Computed values

Crystal & Case & Functional & Remark & Result \\
\hline
clean Ru(0001) surface & reaction Hf(OtBu)4 → C16H35HfO4* + H* (by C-H scission; Hf(OtBu)4 = tetrakis(tert-butoxo)hafnium) at a full inhibitor layer of trimethoxy(propyl)silane (bound by Si(nPr)(OMe)3 → SiC6H15O3* + ½ H2; 1.9 per nm²), less one molecule per cell,, 1.57 nm² cell & r²SCAN+rVV10 & not checked against measurements & E_TS relative to the separated reactants -0.55 eV; activation energy from the adsorbed state 0.71 eV; ΔE_TS = E_TS(with inhibitor) − E_TS(without inhibitor), best site on each surface 1.77 eV; reaction energy before product desorption, relative to the separated reactants -1.57 eV \\
amorphous Si3N4 with 4.3×10¹⁴ cm⁻² NH2 and 4.3×10¹⁴ cm⁻² NH & reaction [CH3O3S]* + Hf(NMe2)4 → NMe2* + [CH3O3S]Hf(NMe2)3 (Hf(NMe2)4 = tetrakis(dimethylamido)hafnium) at a full inhibitor layer of methanesulfonic acid (bound by MeSO3H + NH2* → CH3SO3* + NH3; 3.4 per nm²), less one molecule per cell,, 1.16 nm² cell & HSE06-D3(BJ)//r²SCAN+rVV10 & not checked against measurements; an unconfirmed saddle; its edge-sharing tetrahedra may be unusually reactive; one patch of a glass that a learned potential made; the slab has a lower form & E_TS relative to the separated reactants 0.74 eV; activation energy from the adsorbed state 1.78 eV \\
amorphous HfO2 with 6.7 OH per nm² & reaction [C5HF6O2]* + HfCp(NMe2)3 → NMe2* + [C5HF6O2]Hf(C5H5)(NMe2)2* (HfCp(NMe2)3 = (cyclopentadienyl)tris(dimethylamido)hafnium) at a full inhibitor layer of hexafluoroacetylacetone (enol) (bound by Hhfac + OH* → C5HO2F6* + H2O; 2.5 per nm²), 1.19 nm² cell & HSE06-D3(BJ)//r²SCAN+rVV10 & not checked against measurements; from a constrained structure, not a true saddle; one patch of a glass that a learned potential made & E_TS relative to the separated reactants 4.03 eV; activation energy from the adsorbed state 4.65 eV \\
amorphous SiO2 surface with an OH density of 4.1 nm⁻² & reaction O-H* + RuCpEt(CO)2 → O-RuEt(CO)2* + CpH (RuCpEt(CO)2 = dicarbonyl(cyclopentadienyl)(ethyl)ruthenium) at a full inhibitor layer of (dimethylamino)trimethylsilane (bound by SiMe3(NMe2) + H* → SiC3H9* + C2H7N; 2.8 per nm²), less one molecule per cell,, 1.45 nm² cell & HSE06-D3(BJ)//r²SCAN+rVV10 & not checked against measurements; one patch of a glass that a learned potential made; the slab has a lower form & E_TS relative to the separated reactants 1.17 eV; activation energy from the adsorbed state 1.97 eV; ΔE_TS = E_TS(with inhibitor) − E_TS(without inhibitor), best site on each surface 0.69 eV; reaction energy before product desorption, relative to the separated reactants 0.69 eV; overall reaction energy, separated reactants to separated products 1.52 eV \\
Al2SiO5 (amorphous) & reaction Al-O + H2O → Al-OH + H-O of one molecule with one Al-O bond, at one 1.87 Å bond picked as typical, with the attacked Al bonded to 5 O, and the leaving O to 4 Al at angles of 84°, 123° and 138° to the bond & rev-vdW-DF2 on r²SCAN+rVV10 geometries & barely checked against measurements; a learned potential made the glass; probably about 0.2 eV too low, to judge by coupled cluster on molecules; the search is unsure in glasses with a metal; the highest of 2 saddles & saddle-point energy (isolated molecule + pristine glass taken as zero) 1.82 eV \\
clean Cu(111) surface & reaction Ru(EtCp)2 → Ru(EtCp)* + EtCp* (Ru(EtCp)2 = bis(ethylcyclopentadienyl)ruthenium) at a full inhibitor layer of butylphosphonic acid (bound by BuPO3H2 → PC4H10O3* + ½ H2; 5.4 per nm²), less one molecule per cell,, 1.48 nm² cell & optB88-vdW//r²SCAN+rVV10 & not checked against measurements; a surface atom is drawn up, over an unknown barrier; from a constrained structure, not a true saddle; the inhibitors move aside, over an unknown barrier; the reference layer relaxed to a lower form & E_TS relative to the separated reactants 2.90 eV; activation energy from the adsorbed state 3.60 eV; ΔE_TS = E_TS(with inhibitor) − E_TS(without inhibitor), best site on each surface 3.13 eV \\
Cu2O(100) with a bridging OH density of 5.6 nm⁻², as a model of the native oxide on Cu & reaction O-H* + Ru(tmm)(CO)3 → O-Ru(CO)3(tmm·H)* (Ru(tmm)(CO)3 = tricarbonyl(trimethylenemethane)ruthenium) at a full inhibitor layer of bis(dimethylamino)dimethylsilane (bound by SiMe2(NMe2)2 + H* → SiC4H12N* + C2H7N; 1.4 per nm²), less one molecule per cell,, 1.43 nm² cell & r²SCAN+rVV10 & not checked against measurements & E_TS relative to the separated reactants 0.00 eV; activation energy from the adsorbed state 0.78 eV; ΔE_TS = E_TS(with inhibitor) − E_TS(without inhibitor), best site on each surface -0.19 eV; reaction energy before product desorption, relative to the separated reactants -0.52 eV \\
bare W(110) & reaction HfCp(NMe2)3 → C11H22HfN3* + H* (by C-H scission; HfCp(NMe2)3 = (cyclopentadienyl)tris(dimethylamido)hafnium), 1.13 nm² cell & rev-vdW-DF2//r²SCAN+rVV10 & r2SCAN+rVV10 missed its lab check on barriers; crowded by its periodic images & E_TS relative to the separated reactants -2.67 eV \\
Si27C18O45H54 model of porous organosilicate glass (SiCOH) with two methyls for every three silicon atoms & reaction Si-O + NH3 → Si-NH2 + H-O of one molecule with one Si-O bond, at one 1.63 Å bond picked as typical, with the attacked Si bonded to 4 O, and the leaving O to 2 Si at an angle of 137° to the bond & rev-vdW-DF2 on r²SCAN+rVV10 geometries & barely checked against measurements; the glass is a bond-switching model; probably about 0.2 eV too low, to judge by coupled cluster on molecules & saddle-point energy (isolated molecule + pristine glass taken as zero) 1.43 eV; activation energy relative to the molecule's lowest-energy state next to the bond 1.09 eV \\
clean Pt(111) surface & reaction [C2H3O2]* + HfCl4 → Cl* + [C2H3O2]HfCl3* at a full inhibitor layer of acetic acid (bound by AcOH → C2H3O2* + ½ H2; 7.2 per nm²), 1.67 nm² cell & rev-vdW-DF2//r²SCAN+rVV10 & not checked against measurements; an inhibitor lifts off the surface, over an unknown barrier; an unconfirmed saddle; includes a rearrangement of the surface & E_TS relative to the separated reactants -0.42 eV \\
amorphous Al2O3 with 7.2 OH per nm² & reaction Ru(tmm)(CO)3 → Ru(tmm)(CO)2* + CO (Ru(tmm)(CO)3 = tricarbonyl(trimethylenemethane)ruthenium) at a full inhibitor layer of butylphosphonic acid (bound by BuPO3H2 + OH* → PC4H10O3* + H2O; 5.4 per nm²), 1.11 nm² cell & HSE06-D3(BJ)//r²SCAN+rVV10 & not checked against measurements; a structure isn't fully relaxed; a surface atom is drawn up, over an unknown barrier; from a constrained structure, not a true saddle; one patch of a glass that a learned potential made; the reference layer relaxed to a lower form; the slab has a lower form & E_TS relative to the separated reactants 15.33 eV; activation energy from the adsorbed state 15.86 eV; ΔE_TS = E_TS(with inhibitor) − E_TS(without inhibitor), best site on each surface 14.58 eV \\
Hf2Si2O5N2 (amorphous) & reaction Si-N + NH3 → Si-NH2 + H-N of one molecule with one Si-N bond, at one 1.78 Å bond picked for a low transition state, with the attacked Si bonded to 2 O and 2 N, and the leaving N to 1 Si and 3 Hf at angles of 98°, 112° and 136° to the bond & PBE0-D3(BJ) on r²SCAN+rVV10 geometries & barely checked against measurements; a learned potential made the glass; probably about 0.2 eV too low, to judge by coupled cluster on molecules; the search is unsure in glasses with a metal; the highest of 2 saddles; a higher saddle may lie on the way & saddle-point energy (isolated molecule + pristine glass taken as zero) -0.27 eV \\